orthorhombic LuTaO4 (lutetium orthotantalate) (space group Cmc21); r2SCAN meta-GGA; Debye temperature from elastic constants: 401.6 K